Calculated properties

amorphous SiO$_{2}$ surface carrying 4.1 × 10¹⁴ OH/cm², band of the symmetric C-H stretch of CH2 bonded to C and N (2 modes per cell) at the reacting site after the step O-H* + SiMe3(NEt2) → O-SiMe2(NEt2)* + CH4, 1.5 nm² surface cell by PBEsol (remark: not checked against measurements; one small patch, and a learned potential made the glass; the product may have lower forms) -> IR band intensity per simulation cell (electric field along the surface normal) 11 km/mol